First-principles data

Ba2ScNbO6 [P4/mmm], at 7.5 gigapascals | DFT-LDA | theoretical minimum vertical band gap: 0.547 eV
Lu2GaP3 [P-6m2] | GGA-PBE (remark: doubtful: it includes the strain energy of another functional's geometry) | formation energy: -0.82 eV/atom